First-principles data

Task: estimate the PET-OMat-S (machine-learned potential) result for SrMgSeTe [R3m, no. 160] (remark: without LO-TO splitting).
Answer: highest zone-center phonon frequency 228 cm⁻¹

Task: estimate the MACE-MPA-0 (machine-learned potential) result for Al4B4P5As3 [P3m1, no. 156] (remark: without LO-TO splitting).
Answer: highest zone-center phonon frequency 603 cm⁻¹